formula	symmetry	system	observed	theory	remark	result
MgHgCd2S4	I-42m	Hg vacancy, in the growth that favours it most	-	r2SCAN+rVV10 with HSE06 band edges	further charges may be stable	defect formation energy E^f for a mid-gap Fermi level 2.29 eV
santite (KB$_{5}$O$_{6}$(OH)$_{4}$·2H$_{2}$O)	-	-	density = 1.74 g/cm³ (santite, measured specific gravity)	r2SCAN+rVV10	-	convex hull distance ΔE$_{hull}$ 6 meV/atom; E$_{coh}$ per atom 5.19 eV per atom; calculated density 1.82 g/cm³